DFT results

Ag8 Se3 Te5 (#1) / GGA-PBE / volume 26.4 A^3/atom
Li3IrO4 (P-1) / GGA-PBE / volume 9.0 A^3/atom
Cr1 Cu1 O7 V1 (#9) / GGA-PBE / volume 16.0 A^3/atom
Br5 Pd1 Rb2 (#123) / HSEsol / volume 34.4 A^3/atom
Cu1 K1 S3 V1 (#63) / r²SCAN / volume 19.8 A^3/atom
Cu2Zn3(SO4)2(OH)6·4H2O (#2) / r2SCAN+rVV10 / volume 8.9 A^3/atom
Ag2 F6 Tc1 (#136) / r²SCAN / volume 15.9 A^3/atom
NaBa2Ca3 (P63/mmc) / r²SCAN / volume 51.7 A^3/atom
F1 O4 P1 Te1 (#9) / r²SCAN / volume 14.9 A^3/atom
Fe1 Li1 S3 Sc1 (#161) / r2SCAN+rVV10 / volume 16.6 A^3/atom
Ag1 H2 Li1 O2 (#5) / HSE / volume 11.0 A^3/atom
Ge1 Mn2 Ni2 Te1 (#115) / r²SCAN / volume 16.0 A^3/atom